First-principles data

- amorphous InGaZnO4 quenched at 270 K/ps, hydroxyl's H at interstitial H (charge -1; with two electrons trapped on metals): r2SCAN (remark: such values missed their lab check, which had only other elements; a learned potential made the glass; some sites may ionize in a larger cell; some sites aren't minima in HSE06; most sites include a lasting rearrangement of the glass; most sites are probably less stable than at charge +1) ²H quadrupole coupling e²qQ/h (C_Q), average magnitude over the 5 sites with the H-bearing O bonded to 2 In and 1 Zn 0.233 MHz, ²H quadrupole coupling e²qQ/h (C_Q), average magnitude over the 3 sites with the H-bearing O bonded to 1 In and 1 Ga 0.284 MHz, size of the quadrupole coupling C_Q of ²H (mean over the 4 sites where its O is bonded to 1 In, 1 Ga and 1 Zn) 0.256 MHz, ²H quadrupole coupling e²qQ/h (C_Q), average magnitude over the 4 sites with the H-bearing O bonded to 1 In and 2 Zn 0.264 MHz